Computed values

F-terminated Si0.5Ge0.5(100)-(2×1) with one F per dimer atom, etch step (*Ge)(*GeF)(*Si)SiF + H(g) → (*GeF)(*Si)SiHF + *Ge• (H• breaking the Si-Ge back bond, from the Si side), at a site with one Si that starts bonded to F at 1.59, Si at 2.35, Ge at 2.39 and Ge at 2.47 Å, whose 2.39 Å bond breaks, 1.22 nm² cell / r2SCAN+rVV10 (remark: one random arrangement of the alloy) / length of the new Si-H bond in the product: 1.48 Å